Relaxed structures from a DFT study of these cases:
- interstitial He in Ni3Si (Pm-3m)
- a neutral Ni vacancy in Ni3Si (Pm-3m)
- He trapped at a vacancy of Ni in Ni3Si (Pm-3m)
- a neutral Si vacancy in Ni3Si (Pm-3m)
- He trapped at a vacancy of Si in Ni3Si (Pm-3m)
- He migration by the interstitial mechanism in Ni3Si (Pm-3m)

They can include metastable forms, forms that only their symmetry keeps from distorting, and reference structures, such as a clean host or a free molecule. Many lattices were held, and may come from another functional. Learned potentials proposed many of the starting structures, and made any amorphous part.

A supercell (1 He, 81 Ni and 27 Si atoms), relaxed in r2SCAN:
109
Lattice="10.3966 0 0 0 10.3966 0 0 0 10.3966" pbc="T T T"
Ni 8.665 5.197 -0.001
Si 6.933 6.933 0
Si 10.391 6.931 0.005
Ni 5.197 8.665 -0.001
Si 6.931 10.391 0.005
Ni 10.309 1.909 1.56
Ni 1.904 10.307 1.552
Ni 3.504 1.757 1.71
Ni 1.761 3.505 1.707
Ni 5.222 3.475 1.728
Ni 8.593 3.486 1.741
Ni 3.475 5.222 1.729
Ni 6.931 5.22 1.726
Ni 10.388 5.177 1.733
Ni 5.219 6.932 1.726
Ni 8.677 6.936 1.718
Ni 3.485 8.596 1.741
Ni 6.937 8.677 1.717
Ni 5.181 10.388 1.732
Ni 8.704 0.008 1.754
Ni 6.921 1.705 1.762
Ni 1.705 6.92 1.764
Ni 0.008 8.702 1.753
He 1.019 1.015 2.459
Si 6.927 0 3.466
Ni 5.18 1.732 3.477
Ni 8.702 1.714 3.458
Si 3.528 3.526 3.456
Si 6.931 3.461 3.471
Si 10.386 3.489 3.476
Ni 1.732 5.175 3.477
Ni 5.207 5.208 3.465
Ni 8.661 5.212 3.466
Si 0 6.926 3.466
Si 3.46 6.932 3.471
Si 6.907 6.908 3.468
Ni 8.595 8.595 3.484
Ni 1.714 8.704 3.456
Ni 5.212 8.662 3.466
Si 3.488 10.388 3.474
Ni 1.908 1.915 3.56
Si 10.176 10.177 3.684
Ni 1.713 0.009 5.155
Ni 5.214 -0.001 5.201
Ni 0.007 1.714 5.157
Ni 6.937 1.749 5.188
Ni 5.197 3.468 5.199
Ni 8.676 3.469 5.187
Ni -0.001 5.215 5.202
Ni 3.467 5.197 5.198
Ni 6.927 5.188 5.203
Ni 1.748 6.937 5.185
Ni 5.187 6.928 5.202
Ni 8.641 6.909 5.218
Ni 6.908 8.641 5.218
Ni 3.469 8.678 5.186
Ni 3.486 1.722 5.271
Ni 1.722 3.486 5.275
Ni 10.379 8.595 5.268
Ni 8.595 10.379 5.268
Si 0 0 6.935
Ni 1.703 1.701 6.94
Ni 5.221 1.738 6.929
Ni 8.677 1.75 6.925
Si 3.475 3.475 6.934
Si 6.933 3.467 6.93
Si 10.389 3.461 6.932
Ni 1.737 5.223 6.929
Ni 5.198 5.199 6.932
Ni 8.659 5.189 6.934
Si 3.466 6.934 6.929
Si 6.922 6.923 6.94
Ni 1.749 8.679 6.924
Ni 5.188 8.659 6.934
Si 3.46 10.39 6.931
Si 10.391 6.908 6.954
Ni 8.64 8.64 6.953
Si 6.907 10.391 6.954
Ni 8.662 0 8.646
Ni 3.475 1.735 8.636
Ni 6.932 1.737 8.641
Ni 1.735 3.476 8.635
Ni 1.737 6.932 8.639
Ni -0.001 8.662 8.646
Ni 5.207 0.001 8.654
Ni 10.388 1.732 8.684
Ni 5.199 3.469 8.664
Ni 8.664 3.467 8.667
Ni 0 5.207 8.654
Ni 3.469 5.2 8.663
Ni 6.929 5.199 8.665
Ni 5.198 6.93 8.665
Ni 8.659 6.928 8.677
Ni 3.467 8.664 8.666
Ni 6.927 8.659 8.677
Ni 1.732 10.387 8.687
Si 3.526 0.011 10.337
Si 0.011 3.524 10.336
Ni 5.221 1.735 10.388
Ni 8.594 1.72 10.377
Ni 1.761 1.762 10.356
Si 3.472 3.472 10.389
Si 6.928 3.473 10.387
Ni 1.734 5.223 10.387
Ni 5.199 5.199 10.393
Si 3.473 6.928 10.388
Ni 1.721 8.59 10.377
Ni 8.678 8.678 10.394
Si 10.386 10.388 10.374

A supercell (1 He, 80 Ni and 27 Si atoms), relaxed in r2SCAN:
108
Lattice="10.3966 0 0 0 10.3966 0 0 0 10.3966" pbc="T T T"
Si 6.931 0.005 0
Ni 5.164 1.731 0
Ni 8.698 1.732 0
Si 3.504 3.503 0
Si 6.931 3.459 0
Si 10.357 3.503 0
Ni 1.732 5.162 0
Ni 5.203 5.202 0
Ni 8.659 5.202 0
Si 0.006 6.93 0
Si 3.46 6.93 0
Si 6.931 6.931 0
Ni 1.733 8.696 0
Ni 5.203 8.659 0
Ni 8.659 8.658 0
Si 3.504 10.356 0
Si 10.358 10.357 0
Ni 3.468 1.731 1.729
Ni 6.93 1.732 1.713
Ni 10.395 1.731 1.729
Ni 1.731 3.467 1.729
Ni 5.202 3.466 1.737
Ni 8.66 3.466 1.738
Ni 3.467 5.201 1.737
Ni 6.931 5.198 1.734
Ni 10.395 5.202 1.737
Ni 1.733 6.929 1.713
Ni 5.199 6.93 1.734
Ni 8.664 6.93 1.735
Ni 3.467 8.659 1.737
Ni 6.931 8.663 1.735
Ni 10.395 8.659 1.736
Ni 1.732 10.393 1.729
Ni 5.202 10.394 1.737
Ni 8.66 10.395 1.736
Si 0.007 0.007 3.458
Si 3.457 0.006 3.459
Si 6.931 0 3.472
Ni 1.732 1.731 3.451
Ni 5.213 1.731 3.467
Ni 8.647 1.731 3.467
Si 0.007 3.457 3.459
Si 3.458 3.457 3.459
Si 6.931 3.464 3.472
Ni 1.732 5.212 3.467
Ni 5.196 5.196 3.468
Ni 8.666 5.196 3.468
Si 0 6.93 3.472
Si 3.465 6.93 3.472
Si 6.931 6.931 3.463
Ni 1.732 8.646 3.467
Ni 5.196 8.666 3.468
Ni 8.667 8.666 3.468
Ni 5.194 0.001 5.198
Ni 8.668 0.001 5.198
Ni 0 1.731 5.198
Ni 3.465 1.731 5.198
Ni 6.93 1.731 5.198
Ni 1.732 3.465 5.198
Ni 5.195 3.463 5.198
Ni 8.668 3.463 5.198
Ni 0.002 5.193 5.198
Ni 3.464 5.194 5.198
Ni 6.931 5.198 5.198
Ni 1.732 6.929 5.198
Ni 5.199 6.93 5.198
Ni 8.664 6.931 5.198
Ni 0.002 8.668 5.198
Ni 3.464 8.667 5.198
Ni 6.931 8.664 5.198
Ni 1.732 10.395 5.198
Si 0.008 0.007 6.938
Si 3.457 0.006 6.938
Si 6.931 0 6.924
Ni 1.732 1.731 6.945
Ni 5.213 1.731 6.93
Ni 8.646 1.731 6.93
Si 0.007 3.456 6.938
Si 3.458 3.457 6.938
Si 6.931 3.464 6.924
Ni 1.732 5.212 6.93
Ni 5.196 5.196 6.928
Ni 8.667 5.196 6.928
Si 0 6.93 6.924
Si 3.465 6.93 6.924
Si 6.932 6.931 6.933
Ni 1.732 8.645 6.93
Ni 5.197 8.666 6.928
Ni 8.667 8.666 6.929
Ni 3.469 1.731 8.667
Ni 6.93 1.732 8.683
Ni 10.394 1.731 8.667
Ni 1.732 3.467 8.667
Ni 5.202 3.466 8.659
Ni 8.66 3.466 8.659
Ni 3.467 5.201 8.659
Ni 6.931 5.198 8.662
Ni 10.395 5.201 8.659
Ni 1.732 6.929 8.683
Ni 5.199 6.93 8.662
Ni 8.664 6.93 8.662
Ni 3.467 8.658 8.659
Ni 6.931 8.663 8.662
Ni 10.395 8.659 8.66
Ni 1.733 10.393 8.667
Ni 5.202 10.394 8.66
Ni 8.66 10.395 8.66
He 1.731 1.73 10.393

A supercell (1 He, 81 Ni and 26 Si atoms), relaxed in r2SCAN:
108
Lattice="10.3966 0 0 0 10.3966 0 0 0 10.3966" pbc="T T T"
Si 3.419 -0.001 0
Si 6.977 -0.001 0
Ni 5.198 1.726 0
Ni 1.774 1.773 0
Ni 8.622 1.773 0
Si 0 3.418 0
Si 3.473 3.472 0
Si 6.924 3.472 0
Ni 1.727 5.197 0
Ni 5.198 5.197 0
Ni 8.669 5.197 0
Si 3.473 6.923 0
Si 6.924 6.923 0
Si 0 6.976 0
Ni 1.774 8.622 0
Ni 8.623 8.622 0
Ni 5.198 8.669 0
He -0.001 10.395 0
Ni 5.198 -0.001 1.727
Ni 3.473 1.739 1.74
Ni 6.924 1.739 1.74
Ni 1.74 3.472 1.741
Ni 5.198 3.468 1.732
Ni 8.656 3.472 1.74
Ni 0 5.198 1.727
Ni 3.468 5.198 1.732
Ni 6.928 5.197 1.732
Ni 1.74 6.923 1.74
Ni 5.198 6.927 1.732
Ni 8.656 6.923 1.74
Ni 3.473 8.655 1.74
Ni 6.924 8.656 1.74
Ni 8.623 -0.001 1.774
Ni 0 1.773 1.774
Ni 0 8.622 1.774
Ni 1.774 10.395 1.774
Si 0 10.395 3.42
Si 6.924 -0.001 3.473
Ni 1.74 1.739 3.473
Ni 5.198 1.731 3.469
Ni 8.657 1.739 3.473
Si 0 3.472 3.473
Si 3.469 3.468 3.469
Si 6.928 3.468 3.469
Ni 1.732 5.198 3.469
Ni 5.198 5.198 3.467
Ni 8.665 5.198 3.469
Si 0 6.923 3.473
Si 3.469 6.927 3.469
Si 6.928 6.927 3.469
Ni 1.74 8.655 3.473
Ni 5.198 8.664 3.469
Ni 8.657 8.655 3.473
Si 3.472 10.395 3.473
Ni 8.669 -0.001 5.199
Ni 0 1.726 5.199
Ni 3.469 1.731 5.198
Ni 6.928 1.731 5.199
Ni 1.732 3.468 5.198
Ni 5.198 3.466 5.199
Ni 8.664 3.468 5.199
Ni 0 5.197 5.199
Ni 3.466 5.198 5.199
Ni 6.93 5.198 5.199
Ni 1.731 6.927 5.198
Ni 5.198 6.929 5.199
Ni 8.665 6.927 5.199
Ni 0 8.669 5.199
Ni 3.468 8.664 5.198
Ni 6.928 8.664 5.199
Ni 1.727 10.395 5.199
Ni 5.198 10.395 5.199
Si 6.924 -0.001 6.924
Ni 1.74 1.739 6.924
Ni 5.198 1.731 6.928
Ni 8.656 1.739 6.924
Si 0 3.472 6.924
Si 3.469 3.468 6.928
Si 6.928 3.468 6.928
Ni 1.732 5.198 6.928
Ni 5.198 5.197 6.93
Ni 8.665 5.197 6.928
Si 0 6.923 6.924
Si 3.469 6.927 6.928
Si 6.928 6.927 6.928
Ni 1.74 8.655 6.924
Ni 5.198 8.664 6.928
Ni 8.657 8.655 6.924
Si 3.473 10.395 6.924
Si 0 10.395 6.978
Ni 0 1.773 8.623
Ni 0 8.622 8.623
Ni 1.774 10.395 8.623
Ni 8.622 10.395 8.623
Ni 5.198 -0.001 8.67
Ni 3.473 1.739 8.657
Ni 6.924 1.739 8.657
Ni 1.74 3.472 8.657
Ni 5.198 3.468 8.665
Ni 8.656 3.472 8.657
Ni 0 5.197 8.67
Ni 3.468 5.197 8.665
Ni 6.928 5.197 8.665
Ni 1.74 6.922 8.657
Ni 5.198 6.927 8.665
Ni 8.657 6.923 8.657
Ni 3.473 8.655 8.657
Ni 6.924 8.655 8.657
